Simulation summary

Task: estimate the PET-OMat-S (machine-learned potential) result for a (001) slab of Ni-Cu compound NiCu (C2/m) (15.4 Å thick).
Answer: surface energy 2.17 J/m^2

Q: What does r2SCAN+SOC give for a (100) slab of Ru₂LaGeN (Cmcm) (7.9 Å thick) (remark: doubtful: it includes the strain energy of another functional's geometry)?
A: The surface energy is 1.77 J/m^2.

Q: What does GGA-PBEsol give for a (101̄0) slab of iron cobalt silicide (FeCoSi) (P6̄2m) (5.1 Å thick)?
A: The surface energy is 2.79 J/m^2.

Task: estimate the PET-OMat-S (machine-learned potential) result for a (010) slab of Al₂InAsSb₂ (Imm2) (19.4 Å thick).
Answer: surface energy 0.51 J/m^2

Task: estimate the MS1 result for the (0001) surface of YAgSSe (R-3m) (10.9 Å film) (remark: doubtful: it includes the strain energy of another functional's geometry).
Answer: surface energy 0.23 J/m^2

Task: estimate the HSE result for a (001) slab of bismuth oxyselenide (C2/c) (11.5 Å thick).
Answer: surface energy 0.33 J/m^2

Task: estimate the r2SCAN+D3(BJ)+SOC result for a (001) slab of zinc antimonide (ZnSb₂) (P2₁/c) (8.6 Å thick) (remark: doubtful: it includes the strain energy of another functional's geometry).
Answer: surface energy 0.56 J/m^2

Q: What does r²SCAN give for a (101̄0) slab of Sc-Rh-Au-Ag compound Sc₄RhAu₂Ag (R3̄m) (4.1 Å thick)?
A: The surface energy is 1.40 J/m^2.

Q: What does GGA-PBEsol give for a (010) slab of SnPb₄S₂Se₃ (Cm) (8.5 Å thick)?
A: The surface energy is 0.34 J/m^2.

Q: What does HSE give for a (112̄0) slab of barium osmium fluoride (BaOsF₆) (R3̄m) (7.5 Å thick)?
A: The surface energy is 0.18 J/m^2.

Task: estimate the MACE-MPA-0 (machine-learned potential) result for the (110) surface of Ti5TaCo4 (P4/mmm) (4.2 Å film).
Answer: surface energy 1.79 J/m^2

Q: What does HSE give for a (0001) slab of Mg-Y-Sc compound Mg₃YSc₃ (P6₃/m) (5.2 Å thick) (remark: doubtful: it includes the strain energy of another functional's geometry)?
A: The surface energy is 1.04 J/m^2.

Task: estimate the LDA result for a (110) slab of vanadium tin sulfide (VSnS₄) (Imma) (7.4 Å thick) (remark: doubtful: it includes the strain energy of another functional's geometry).
Answer: surface energy 0.38 J/m^2

Task: estimate the r²SCAN result for the (001) surface of TiPd2 (I4/mmm) (8.6 Å film).
Answer: surface energy 1.80 J/m^2

Task: estimate the HISS+SOC result for a (101) slab of Pt-Cu-Ga compound PtCuGa₄ (P4/mmm) (6.7 Å thick) (remark: doubtful: it includes the strain energy of another functional's geometry).
Answer: surface energy 0.92 J/m^2

Task: estimate the HISS result for the (100) surface of Fe3Al (I4/mmm) (4.0 Å film) (remark: doubtful: it includes the strain energy of another functional's geometry).
Answer: surface energy 1.82 J/m^2

Task: estimate the r2SCAN+SOC result for a (100) slab of La-Co compound La₃Co (Pnma) (10.4 Å thick) (remark: doubtful: it includes the strain energy of another functional's geometry).
Answer: surface energy 0.94 J/m^2

Task: estimate the GGA-PBEsol result for a (100) slab of V-Al compound V₅Al₃ (I4̄m2) (5.5 Å thick).
Answer: surface energy 2.42 J/m^2

Task: estimate the HSE result for a (001) slab of Ta-In compound Ta₄In (I4/m) (6.9 Å thick) (remark: doubtful: it includes the strain energy of another functional's geometry).
Answer: surface energy 2.56 J/m^2

Task: estimate the r²SCAN result for a (110) slab of Nb-Mn-Fe-Al compound NbMnFeAl (F4̄3m) (10.4 Å thick) (remark: doubtful: it includes the strain energy of another functional's geometry).
Answer: surface energy 1.78 J/m^2

Q: What does GGA-PBEsol give for the (100) surface of Ba2CuN2 (I4/mmm) (8.0 Å film)?
A: The surface energy is 0.74 J/m^2.

Task: estimate the r2SCAN+D3(BJ)-ATM result for a (110) slab of scandium gallium oxide (Sc₃GaO) (Cmcm) (6.4 Å thick).
Answer: surface energy 1.67 J/m^2

Task: estimate the mBEEF result for a (101) slab of Hf-Rh-Cu compound Hf₃RhCu₂ (P4/mmm) (9.2 Å thick) (remark: doubtful: it includes the strain energy of another functional's geometry).
Answer: surface energy 1.90 J/m^2

Task: estimate the PET-OMat-S (machine-learned potential) result for a (110) slab of Ti-Ni-Ga compound TiNi₂Ga (P4/mmm) (8.5 Å thick).
Answer: surface energy 1.26 J/m^2